Calculated properties

KNaTiF6 [P212121] / DFT-r2SCAN / calculated density: 2.72 g/cm³ / energy relative to the most stable decomposition products: 17 meV/atom / cohesive energy of the solid: 4.80 eV atom⁻¹
NaZnBi6 [Amm2] / DFT-r2SCAN / calculated density: 8.25 g/cm³ / energy relative to the most stable decomposition products: 106 meV/atom / cohesive energy of the solid: 2.03 eV atom⁻¹ / Fermi-level density of states: 0.36 per eV per atom
MgZrAs2Se6 [P21/c] / r²SCAN+rVV10 / calculated density: 5.08 g/cm³ / energy relative to the most stable decomposition products: 34 meV/atom / cohesive energy of the solid: 3.82 eV atom⁻¹
V4Co2BeB12 [Immm] / DFT-r2SCAN / calculated density: 5.27 g/cm³ / energy relative to the most stable decomposition products: 34 meV/atom / cohesive energy of the solid: 6.13 eV atom⁻¹ / Fermi-level density of states: 0.28 per eV per atom